DFT results

* reaction Ru(cymene)(chd)* → Ru(cyclo[CH2CHCHCHCHCH])(cymene)* + H* on Ru(0001) precovered with 3.8 NH per nm², 1.59 nm² cell, chd: 1,3-cyclohexadiene, cymene: p-cymene: harmonic transition-state theory on r2SCAN+rVV10//rev-vdW-DF2 (remark: the same calculation in rev-vdW-DF2 missed its lab check on clean surfaces' barriers; may be too fast, as any rise to the separated fragments isn't counted) log10(k1/s⁻¹), forward step, T = 200 °C 6.9, log10(k1/s⁻¹), forward step, T = 300 °C 8.0, log10(k1/s⁻¹), forward step, T = 400 °C 8.7
* MoH₂* dissociation to MoH* + H* at the (321) surface of molybdenum: harmonic transition-state theory on RPBE//rev-vdW-DF2 log10(k1/s⁻¹), forward step, T = 200 °C 11.5, log10(k1/s⁻¹), forward step, T = 300 °C 11.8, log10(k1/s⁻¹), forward step, T = 400 °C 12.0, common logarithm of the rate constant of the back reaction in s⁻¹ per site, at 300 °C and unit coverages 10.1
* surface reaction of acac ligands with adsorbed HCOOH to adsorbed Hacac and HCOO on Rh(111), Hacac: acetylacetone (enol), acac: acetylacetonate: harmonic transition-state theory on rev-vdW-DF2 (remark: this method missed its lab check on barriers) lg(kf/s⁻¹) at 200 °C, site-normalised, unit coverages 12.4, lg(kf/s⁻¹) at 300 °C, site-normalised, unit coverages 12.3, lg(kf/s⁻¹) at 400 °C, site-normalised, unit coverages 12.3, common logarithm of the rate constant of the back reaction in s⁻¹ per site, at 300 °C and unit coverages 9.2
* reaction CH₂CNCH* + O* → CH₂CNC* + OH* on the Ir(111) surface: harmonic transition-state theory on RPBE//rev-vdW-DF2 lg(kf/s⁻¹) at 200 °C, site-normalised, unit coverages -2.4, lg(kf/s⁻¹) at 300 °C, site-normalised, unit coverages 0.3, lg(kf/s⁻¹) at 400 °C, site-normalised, unit coverages 2.2, common logarithm of the rate constant of the back reaction in s⁻¹ per site, at 300 °C and unit coverages 4.7
* scission of chemisorbed CH₃N into adsorbed CH₂N and adsorbed H on CsCl-type RuSi(110) with Ru/Si termination: harmonic transition-state theory on r2SCAN+rVV10//rev-vdW-DF2 (remark: the same calculation in rev-vdW-DF2 missed its lab check on barriers) log10(k1/s⁻¹), forward step, T = 200 °C 5.1, log10(k1/s⁻¹), forward step, T = 300 °C 6.4, log10(k1/s⁻¹), forward step, T = 400 °C 7.4, common logarithm of the rate constant of the back reaction in s⁻¹ per site, at 300 °C and unit coverages 7.2